Computed values

DFT (PBEsol) predicts that YRuCu (Imma) (-2% biaxial strain in the (001) plane) has a softest optical mode frequency at q = 0 (negative if unstable) of 120.6 cm^-1.